Computed values

compound; symmetry; system; method; remark; result
ordered ZnS0.5Se0.375Te0.125; P3m1, trigonal; -; DFT-r2SCAN; -; "lattice constant a 3.949 Å; lattice constant c 25.83 Å; density 4.837 g/cm³; mean distance to the nearest neighbour 2.384 Å"
HfS2 (hafnium sulfide); Fm-3m, cubic; -; SevenNet-l3i5 (machine-learned potential); -; formation energy -1.3 eV per atom
hexagonal close-packed Sn; -; -; DFT-PBE; doubtful; mean Fermi velocity 11.53 10⁵ m/s
ordered Cd0.75Hg0.25Te; Pm, monoclinic; ε_[010] = -1.5%, uniaxial; DFT-PBE; -; volume 36 Å³ per atom